DFT-r2SCAN gives ReRuIr4 in P2/m a volume of 14.2 Å³/atom.